one arsenic atom incorporated on the nickel sublattice of NiSi at 4.0 Å below the Ni/Si-terminated (111) face, shortest axis b, longest axis c | BEEF-vdW on rescaled rev-vdW-DF2 geometries (remark: the same calculation in rev-vdW-DF2 missed its lab check on pure metals; metastable, as a structure with a displaced host atom lies over 1 eV lower) | E_f(As_Ni) vs. AsH3(g) − 3/2 H2(g) and FM solid Ni: 2.53 eV
titanium monoaluminide (TiAl) [P4/mmm], glide on (111) with slip vector 1/6[11-2] | r²SCAN (remark: not checked against measurements) | ideal shear strength (atoms relaxed only normal to the slip plane): 5.29 GPa
gaseous InCl(AsH3)⁺, doublet, cation of: (arsine)chloroindium | ωB97X-D3(BJ) | Hirshfeld charge on In: 0.66 e | Hirshfeld charge on Cl: -0.16 e | Hirshfeld charge on the arsine ligand: 0.50 e | Hirshfeld N_α − N_β for the In atom: 0.67 | Hirshfeld N_α − N_β for the Cl atom: 0.15 | Hirshfeld spin population on the arsine ligand: 0.18
amorphous WO3 with 4.1 OH per nm² (a model of tungsten's native oxide), reaction O-H* + MoOCl4 → O-MoCl4(OH)*, 1.46 nm² cell | ωB97M-V//r2SCAN+rVV10 (remark: not checked against measurements; one patch of a glass that a learned potential made; other bonds change too) | reaction energy with the products still adsorbed, referenced to the separated reactants: 0.00 eV